Calculated properties

Q: What does LAK ΔSCF on r2SCAN geometries give for a Ga atom (with a share of the trapped electrons; neighbours O at 1.89, 1.94 and 1.95 Å; nearest metal Ga at 2.49 Å; 2.39 Å from the defect) at interstitial H (charge -1; as a hydroxyl; nearest metals Ga at 2.4 Å, Ga at 2.5 Å, Ga at 2.6 Å, Ga at 2.6 Å and Ga at 2.9 Å) in amorphous Ga-Zn oxide (Ga:Zn = 5:1) (remark: not checked against measurements; a learned potential made the glass; metals trap two of the electrons; includes a lasting rearrangement of the glass; without the cell's charged background, about 0.2 eV higher per unit of positive charge)?
A: The core-level Ga 2p binding-energy shift (relative to its element's mean in the defect-free film) is -0.13 eV.